Simulation summary

| Compound | Symmetry | Case | Functional | Remark | Result |
|---|---|---|---|---|---|
| the gas-phase oxidative addition Rh(acac) + CH3OH → RhH(CH3O)(acac) | - | acac: acetylacetonate | ωB97X-D3(BJ) | a ground state's spin is unsure | Δ‡S at 298 K and 1 bar (singlet PES, referenced to separated reactants) -188.2 J/(mol K); ΔZPVE from the separated reactants to the singlet TS -6.1 kJ mol⁻¹ |
| reaction Cu(dmap)* → Cu(CH3N(CH3)CH2C(CH3)O)* + H* on Cu(111) | - | dmap: 1-dimethylamino-2-propoxide | harmonic transition-state theory on RPBE//rev-vdW-DF2 | the barrier may be too low, as DFT didn't follow the whole path | log10 of the forward rate constant in s⁻¹ at 200 °C 3.6; log10 of the forward rate constant in s⁻¹ at 300 °C 5.4; log10 of the forward rate constant in s⁻¹ at 400 °C 6.7; log10(k_rev/s⁻¹) at 300 °C, per site at unit coverages 2.5 |
| wurtzite gallium nitride | P6_3mc, #186 | Ir interstitial defect, net spin moment: 0 μB for charge +1, 1 μB for charge 0 | HSE06 hybrid DFT | - | ΔQ (+1/0) 8.31 amu^½ Å; largest atomic displacement between the +1 and 0 charge states 0.50 Å |
| Ru (0001), bare | - | bis(ethylcyclopentadienyl)ruthenium adsorbed on a full inhibitor layer of trichloro(propyl)silane (bound by Si(nPr)Cl3 → SiC3H7Cl* + 2 Cl*; 1.3 per nm²), 1.57 nm² supercell | rev-vdW-DF2//r²SCAN+rVV10 | not checked against measurements | molecular adsorption energy (negative if bound) -1.33 eV |
| zinc-blende GaP | F-43m | Tc on Ga's site, net spin 0 μB at charge 0 and 1 μB at charge -1 | HISS | this method missed its lab check | E(0/-1) - E_VBM 1.89 eV; E_CBM - E(0/-1) 0.65 eV |
| near-interfacial V_O defect containing 2 added F atoms, a-Al2O3 on a-InGaZn4O7 | - | d_int = 1.9 Å (in a-Al2O3, from interface #1) | HSE06 hybrid DFT | one site in one model; a lower structure may be missing; not checked against measurements | binding energy (positive if bound) relative to 2 separate atoms of interstitial F 3.7 Å into the amorphous Al2O3, Fermi level at the VBM of amorphous InGaZn4O7 1.87 eV; binding energy (positive if bound) relative to 2 separate atoms of interstitial F 3.7 Å into the amorphous Al2O3, Fermi level at mid-gap of amorphous InGaZn4O7 1.96 eV; binding energy, positive = bound, referenced to 2 separate F interstitial atoms 3.7 Å into the amorphous Al2O3, at E_F = E_C(a-InGaZn4O7) 1.96 eV |
| reaction Ti(CH3CH(CH3)O)2* → Ti(CH3CH(CH3)O)* + CH3CH(CH3)O* on Al-terminated γ-TiAl(110) | - | - | rev-vdW-DF2 | this method missed its lab check | activation energy (E_a) relative to the adsorbed reactant state 1.28 eV |
| a-SiCN:H (39 at.% H, Si36N22C28H54) | - | reaction Si-N + H2O → Si-OH + H-N of one molecule with one Si-N bond, mean of representative bonds, n = 3 | r²SCAN+rVV10 | this method missed its lab check on reaction energies; the glass is a bond-switching model; at some sites the attacked bond doesn't fully break | energy of reaction from the separated gas molecule and glass, negative when energetically favored 0.56 eV |
| gas-phase dissociative electron attachment e⁻ + ZnEt(SiMe3) → ZnEt⁻ + SiMe3 | - | - | ωB97M-V//ωB97X-D3(BJ) | not checked against measurements | 0 K thermochemical threshold energy 2.12 eV |
| Ru adatom on bare MgO(100) | - | - | DFT (PBEsol) | the same calculation in r2SCAN+rVV10 missed its lab check on metal adatoms | adsorption energy referenced to the isolated gas-phase atom (negative if bound) -1.678 eV |
| non-crystalline In–Ga–Zn oxide with [In]:[Ga]:[Zn] = 1:2:1 | - | O atom (bonded to 1 Ga and 2 Zn; 3.32 Å from the defect) at interstitial H (charge -1; as H on metal; nearest metals Ga at 1.7 Å, In at 2.1 Å, In at 2.4 Å, Zn at 2.8 Å and In at 3.0 Å) | r2SCAN meta-GGA | not checked against measurements; a learned potential made the glass; usually not the lowest form at this charge; includes a lasting rearrangement of the glass; without the cell's charged background, about 0.2 eV higher per unit of positive charge; with the core hole its sign may differ | initial-state O 1s core-level binding energy shift relative to the O average in the defect-free film -0.58 eV; initial-state O 1s core-level shift (CLS) from the same atom's binding energy in the pristine structure -0.21 eV |
| zinc-blende SiGe | - | Co interstitial defect, ordered alloy, lowest-energy configuration along the migration path | r2SCAN meta-GGA | a rival form or path lies close; not checked against measurements | relaxation volume for q = +1, E_F at the VBM 4.7 Å3; relaxation volume for q = +1, E_F at the CBM 1.9 Å3 |
| a vacancy of O at the 180° domain wall on (100) in polar orthorhombic (Pca21) Hf0.5Zr0.5O2 | - | with the tetragonal pattern reversed and the polar layers in register, cations ordered in planes that alternate along c, charge 0, defect at (0.25, 0.75, 0.25) of the non-polar parent's cell, 3-fold O site, one defect per 51 Å² of wall, wall moving with oxygen crossing the cation plane | LDA on r²SCAN+rVV10 geometries | not checked against measurements | clean-wall barrier for an equal wall area 0.138 eV |
| amorphous In-Ga-Zn oxide (In:Ga:Zn = 2:2:1) | - | O atom (bonded to 2 In, 1 Ga and 1 Zn at 1.94 to 2.24 Å) (the 3rd highest in coupling of 3 such), defect-free, quenched sample 1 | HSE06 on r²SCAN geometries | such values missed their lab check; a learned potential made the glass | ¹⁷O C_Q -1.09 MHz |
| (2×2) phase of fcc-site O on Ir(111) at 1/4 ML coverage | - | C atom (bonded to H, N and C; one of 2 alike) of intact adsorbed pyridine, adsorption density 0.98 nm⁻² | r²SCAN ΔSCF on r²SCAN+rVV10 geometries | its lab check passed, but had no case like this; at best metastable, as a reacted form is lower | BE(C 1s) relative to the Fermi edge with single-line experimental calibration 284.91 eV |
| conversion of [Si(OH)4] to [Si(C4H4O5)(OH)2(H2O)] in water with uptake of C4H6O5 and release of H2O | - | ligand, in any protonation state: L-malate | r²SCAN-D4/SMD//B3LYP-D4 with 12 explicit outer waters | not checked against measurements, and ωB97M-V/SMD's mean absolute error on binding constants is 1.8 log units | decimal logarithm of the equilibrium constant K at 25 °C -3.2 |
| gaseous Ru(CO)2(NCMe) | - | name: (acetonitrile)dicarbonylruthenium | ωB97M-V//ωB97X-D3(BJ) | not checked against measurements | AIE 6.13 eV |
| interstitial H in amorphous In-Ga-Zn oxide (In:Ga:Zn = 5:1:6) | - | charge +1, as a hydroxyl whose O is bonded to Zn at 2.06 Å, Zn at 2.11 Å, In at 2.25 Å, with the next O 1.63 Å from H | r2SCAN meta-GGA | a learned potential made the glass; this method's wavenumbers just missed their lab check | harmonic O-H stretching frequency 2999 1/cm; interatomic distance of the O–H bond 1.001 Å; QTAIM charge of H 0.61 e |
| amorphous Al2O3 with 7.2 OH/nm² | - | reaction [C4H12NSi]* + Ru(tmm)(CO)3 → [C4H12NSi]Ru(tmm)(CO)2* + CO (Ru(tmm)(CO)3 = tricarbonyl(trimethylenemethane)ruthenium) at a full inhibitor layer of bis(dimethylamino)dimethylsilane (bound by SiMe2(NMe2)2 + H* → SiC4H12N* + C2H7N; 1.8 per nm²), at a gas pressure of 10 Pa, in a 1.11 nm² simulation cell | transition-state theory on optB88-vdW//r²SCAN+rVV10 | not checked against measurements; an unconfirmed saddle; one patch of a glass that a learned potential made; the slab has a lower form; with estimated vibrations | lg(r_net / s⁻¹) per site, competing pathways excluded, T = 150 °C -17.3; lg(r_net / s⁻¹) per site, competing pathways excluded, T = 250 °C -14.3; lg(r_net / s⁻¹) per site, competing pathways excluded, T = 350 °C -12.3 |
| metal-insulator-metal stack (amorphous SiO2, W(110) electrodes, O excess of 1.8 atoms/nm²) | - | W atom (bonded to 10 W at 2.59 to 3.21 Å; in the electrode's outer plane) in a stack | PBEsol ΔSCF on r²SCAN geometries | atoms' shifts narrowly missed their lab check; one small model of the interface; the stack has a lower, rebuilt form | W 4f7/2 XPS peak position in binding energy (E_F = 0, calibrated to one measured peak) 30.74 eV; W 4f core-level shift (CLS) with respect to the mean line inside the electrode -0.41 eV; initial-state component of the tungsten 4f chemical shift from the mean peak position inside the electrode -0.25 eV; final-state term of ΔE_B(W 4f) relative to the mean E_B in the electrode interior -0.16 eV |
| pre-reaction complex of the gas-phase reaction MoO2Br2 + Si(CH3)(OSiH3)3 → MoO2(CH3)Br + SiBr(OSiH3)3 | - | singlet; second reactant: a molecular model of a methyl; surface modeled: a low-k organosilicate | ωB97M-V//ωB97X-D3(BJ) | not checked against measurements | ΔH_298 with respect to the isolated reactants -35.5 kJ mol⁻¹ |
| near-interfacial V_O in an amorphous SiO2/InGaZnO4 bilayer, both layers amorphous | - | 2.2 Å into the amorphous InGaZnO4 from interface 1, total charge 0, reaction: the O vacancy + H2 → 2 H on its cations | r²SCAN+rVV10 + transition-state theory with a kT/h prefactor | one path at one site in one model; may include a change elsewhere in the stack; not checked against measurements | log10 k_f (k_f in s⁻¹, ZPE-corrected) at 125 °C 5.3; log10 k_f (k_f in s⁻¹, ZPE-corrected) at 400 °C 8.7; zero-point-corrected log10 of the reverse reaction rate in s⁻¹ at 125 °C 4.5; zero-point-corrected log10 of the reverse reaction rate in s⁻¹ at 400 °C 8.2 |
| scission of surface-bound CH2CCH into surface-bound CH2C and CH on the N/Ti termination of TiN(100) | - | - | r²SCAN+rVV10//rev-vdW-DF2 | the same calculation in rev-vdW-DF2 missed its lab check | activation energy (E_a) relative to the adsorbed reactant state 2.10 eV |
| non-crystalline In–Ga–Zn oxide with [In]:[Ga]:[Zn] = 4:2:3 | - | In atom (neighbours O at 2.15, 2.15, 2.19, 2.23, 2.25 and 2.27 Å; nearest metal Zn at 3.03 Å; 4.32 Å from the defect) at an O vacancy (charge +1; the missing O was bonded to 1 In, 1 Ga and 1 Zn; nearest metals In at 1.5 Å, Zn at 2.1 Å, Zn at 2.8 Å, Ga at 3.2 Å and Ga at 3.4 Å) | LAK on r²SCAN geometries | a learned potential made the glass; this form is never the stable one in HSE06 | integrated s spin density within the atom's PAW sphere 0.002 electrons; n_p↑ − n_p↓ within the atomic PAW sphere -0.001 electrons; d-orbital spin population in the atom's PAW sphere 0.001 electrons |
| monoclinic hafnium oxide | P2_1/c, #14 | P substitutional on Hf | HSE06 hybrid DFT | this method missed its lab check | maximum stable charge state 1 e; lowest stable charge state q -1 e |
| bare CoSi2(111), ending in a Si-Co-Si trilayer | - | surface Co atom (bonded to 7 Si, and to S of the adsorbate; 0.4 Å below the adsorbate-free surface's top heavy atom) beside reacted SF4 (split into FS (on Co and Si) and 3 × F (on Si)), coverage 0.91 per nm² | PBEsol ΔSCF on r²SCAN+rVV10 geometries | its lab check passed, but had no case like this; other products may be lower | Co 2p3/2 binding energy shift relative to the substrate peak 0.13 eV |
| the aqueous cleavage of the Si-Si bond of SiH2(SiH3)-SiH3 (a cluster model of silicon) by F⁻ | - | 1 further explicit water, etchant at 1 mol/L, associative path | DLPNO-CCSD(T)/CBS//B3LYP-D4 plus ωB97M-V/SMD solvation | this method missed its lab check; with so few waters the separated reactants lie too high, so the etchant seems too reactive | ΔG(separated reactants → reactant complex) at 25 °C 23.7 kJ mol⁻¹; ΔG of TS1 for Si-F bond formation at 25 °C with respect to the separate reactants 29.7 kJ mol⁻¹; ΔG(INT1, adduct) at 25 °C relative to separated reactants 17.8 kJ mol⁻¹; Gibbs free energy of TS2 (Si–Si bond cleavage) relative to the separated reactants at 25 °C 57.8 kJ mol⁻¹; Gibbs energy of the 2nd intermediate with respect to the infinitely separated reactants at 25 °C (bond ruptured, new group attached to the centre) 55.3 kJ mol⁻¹; G_rel of intermediate 3 (bond cleaved, new substituent on the central atom, 25 °C, zero at isolated reactants) 58.7 kJ mol⁻¹ |
| bare silicon (001) surface with a 2×1 reconstruction | - | band of the bend of GeH bonded to three Si (2 modes per cell) at the reacting site after the step GeH4(g) → GeH3* + H* (at neighbouring atoms of two dimers in one row (bare Ge and bare Ge)), cell area 2.4 nm² | rev-vdW-DF2 | not checked against measurements; the product may have lower forms | IR band intensity per simulation cell (electric field along the surface normal) 0.0 km/mol |
| zinc-blende boron phosphide | - | As substitutional on B, defect charge +1, spin magnetic moment 1 μ_B | HSE06 hybrid DFT | from a small supercell, whose images affect the defect strongly | on-site force constant of As along the softest direction 20.7 eV/Å²; on-site force constant of As along the intermediate principal axis 20.7 eV/Å²; As self-force constant along the stiffest principal axis 21.3 eV/Å² |
| underdense amorphous InGaZnO4 of density 5.24 g/cm³ | - | 14 O atoms (those within 4 Å of the defect) at an O vacancy holding one H (charge -1; as H on metal; the missing O was bonded to 1 In and 2 Zn; nearest metals In at 1.7 Å, Zn at 1.8 Å, Zn at 1.9 Å, Zn at 2.5 Å and Zn at 3.2 Å) | r2SCAN meta-GGA | not checked against measurements; a learned potential made the glass; metals trap two of the electrons, and in HSE06 such forms are almost never as stable as charge +1; without the cell's charged background, about 0.2 eV higher per unit of positive charge | average defect-induced change in the initial-state O 1s binding energy of the same atoms -0.02 eV |
| adatom-bearing Co(0001) | - | reaction Co* + 2 HCl(g) + NH3(g) → CoCl2(NH3)(g) + H2(g) at the added Co atom (originally bonded to 3 Co), 1.31 nm² surface cell | r²SCAN+rVV10 | not checked against measurements | overall reaction energy per removed atom -1.18 eV |
| gas-phase reaction IrH(PF3)4 → IrH(PF3)3 + PF3 | - | - | PBE0-D3(BJ) | - | Ir-P bond length to the leaving ligand in the reactant 2.228 Å; total bond order to the leaving ligand (Wiberg-Mayer analysis) 0.65; relaxed force constant of the breaking bond 254 N/m; q_Bader(LG), reactant (LG = leaving group) 0.11 e; D_e to unrelaxed fragments 263 kJ mol⁻¹ |